Calculated properties

LiSiBO4 (I-4) by r²SCAN -> mass per unit volume 2.77 g/cm3, energy relative to competing phases -8 meV per atom, cohesive energy (E_coh) 6.17 eV atom⁻¹
Y2ScO3Cl3 (C2/m) by r²SCAN -> mass per unit volume 3.67 g/cm3, cohesive energy (E_coh) 6.12 eV atom⁻¹
monoclinic Au5 Cd1 Pd1 (Cm) by r²SCAN -> mass per unit volume 16.44 g/cm3, energy relative to competing phases 25 meV per atom, cohesive energy (E_coh) 3.33 eV atom⁻¹, DOS at EF 0.30 per eV per atom
tetragonal Br1 La1 O1 (P4/nmm) by r2SCAN+D4 -> mass per unit volume 6.06 g/cm3, energy relative to competing phases -171 meV per atom; vs measured: density 6.11 g/cm³ (PbFCl type, X-ray density from lattice constants, X-ray diffraction)
tetragonal F1 In1 O3 Sn1 (P42/m) by r²SCAN -> mass per unit volume 6.51 g/cm3, cohesive energy (E_coh) 4.56 eV atom⁻¹
TiNb3S6 (P6322) by r²SCAN -> mass per unit volume 4.73 g/cm3, energy relative to competing phases -37 meV per atom, cohesive energy (E_coh) 5.64 eV atom⁻¹, DOS at EF 0.03 per eV per atom
La3Nb2N6 (I4/mmm) by r²SCAN -> mass per unit volume 6.81 g/cm3, energy relative to competing phases -213 meV per atom, cohesive energy (E_coh) 6.41 eV atom⁻¹, DOS at EF 0.17 per eV per atom
cubic Ge1 Li1 Rh2 (Fm-3m) by GGA-PBEsol -> mass per unit volume 9.54 g/cm3, DOS at EF 0.26 per eV per atom
cristobalite-type BAsO4 (I-4) by r²SCAN -> mass per unit volume 3.63 g/cm3, energy relative to competing phases -60 meV per atom, cohesive energy (E_coh) 5.23 eV atom⁻¹; vs measured: density 3.64 g/cm³
tetragonal O5 Ta1 V1 (P4/n) by r²SCAN -> mass per unit volume 5.70 g/cm3, energy relative to competing phases 26 meV per atom, cohesive energy (E_coh) 6.64 eV atom⁻¹
hexagonal Al1 Li1 O2 (P63mc) by r²SCAN -> mass per unit volume 3.41 g/cm3, energy relative to competing phases 20 meV per atom, cohesive energy (E_coh) 5.66 eV atom⁻¹; vs measured: Al1 Li1 O2 (phase not stated): density 2.55 g/cm³
trigonal H2 O2 Zn1 (P-3m1) by r2SCAN+rVV10 -> mass per unit volume 4.18 g/cm3, energy relative to competing phases 17 meV per atom, cohesive energy (E_coh) 3.70 eV atom⁻¹; vs measured: density 4 g/cm³ (CdI2 type (C6), high-pressure form, powder, synthesised above 120 kbar at 400 C)
TlInO2Br2 (P2/c) by r2SCAN+rVV10 -> mass per unit volume 6.42 g/cm3, energy relative to competing phases 51 meV per atom, cohesive energy (E_coh) 3.40 eV atom⁻¹
tetragonal Au1 Be2 Pd2 Rh1 (P4/mmm) by GGA-PBEsol -> mass per unit volume 11.88 g/cm3, DOS at EF 0.46 per eV per atom
orthorhombic Ac2 Ba1 Pd3 (Cmcm) by r2SCAN+rVV10 -> mass per unit volume 8.84 g/cm3, cohesive energy (E_coh) 4.61 eV atom⁻¹, DOS at EF 0.552 per eV per atom
orthorhombic Ga3 Pd1 Sr1 (Cmcm) by r²SCAN -> mass per unit volume 6.65 g/cm3, energy relative to competing phases -30 meV per atom, cohesive energy (E_coh) 3.54 eV atom⁻¹, DOS at EF 0.27 per eV per atom